Simulation summary

According to BEEF-vdW, P substituting for Se in 2H-NbSe2 in P63/mmc (1 in 36) (remark: doubtful: it includes the strain energy of another functional's geometry) has a ΔE_sub of 0.7 eV.

At the hybrid DFT (HSE06) level, B substituting for C in Hf4AuC2S in P-6m2 (1 in 8) (remark: doubtful: it includes the strain energy of another functional's geometry) shows a ΔE_sub of 0.7 eV.

According to r²SCAN+SOC, Cu-site Mg (MgCu) (site 5 of 5) in Pt₄NiCu₁₁ in Fmmm (substituted fraction x = 1/22) (remark: doubtful: it includes the strain energy of another functional's geometry) has a ΔE_sub of -0.9 eV.

According to r²SCAN+D4, Ba substituting for La in rhombohedral LaGaO3 in R-3c (1 in 8) has a ΔE_sub of 4.4 eV.

At the SCAN level, Na-site Mg (MgNa) in NaO₄I in C2/c (substituted fraction x = 1/4) (remark: doubtful: it includes the strain energy of another functional's geometry) shows a ΔE_sub of -1.3 eV.

At the WC level, Pd substituting for Al in AlB2 in P6/mmm (1 in 24) (remark: doubtful: it includes the strain energy of another functional's geometry) shows a ΔE_sub of 0.5 eV.

According to DFT (r2SCAN), Zn-site Cd (CdZn) in ZnInGa₃ in P1 (substituted fraction x = 1/5) has a ΔE_sub of 0.2 eV.

At the DFT (PBEsol) level, Ga-site Cd (CdGa) (16-fold site) in Y₇Ga₃N₂ in P2/m (substituted fraction x = 1/6) shows a ΔE_sub of 0.4 eV.

According to hybrid DFT (HSE06), P-site C (CP) in YCo₂P₂ in P3̄m1 (substituted fraction x = 1/12) has a ΔE_sub of 2.8 eV.

According to DFT (r2SCAN), Ag-site Mg (MgAg) in CaAu₁₀Ag₂ in P1̄ (substituted fraction x = 1/4) has a ΔE_sub of -1.2 eV.

According to SOGGA, As-site Sn (SnAs) (site 2 of 2) in In₃N₂As in P3m1 (substituted fraction x = 1/6) (remark: doubtful: it includes the strain energy of another functional's geometry) has a ΔE_sub of 0.8 eV.

At the optB88-vdW level, Sb substituting for Sn (next to 1 Pt and 1 Sn) in Sr3PtSn3 in P-1 (1 in 12) (remark: doubtful: it includes the strain energy of another functional's geometry) shows a ΔE_sub of -0.6 eV.

At the hybrid DFT (HSE06) level, K-site Ba (BaK) in K₂B₂S₇ in P1̄ (substituted fraction x = 1/8) shows a ΔE_sub of -0.9 eV.

According to hybrid DFT (HSE06), Ga substituting for Cd (site 5 of 5) in Cd5ZnSe5Te in Pmm2 (1 in 10) (remark: doubtful: it includes the strain energy of another functional's geometry) has a ΔE_sub of 1.2 eV.

According to PET-OMat-S (machine-learned potential), P-site Si (SiP) (site 7 of 7) in In₄Ga₃P₇ in R3m (substituted fraction x = 1/21) has a ΔE_sub of 1.6 eV.

At the DFT (LDA) level, Fe-site W (WFe) in L10 NiFe (substituted fraction x = 1/16) (remark: doubtful: it includes the strain energy of another functional's geometry) shows a ΔE_sub of -0.1 eV.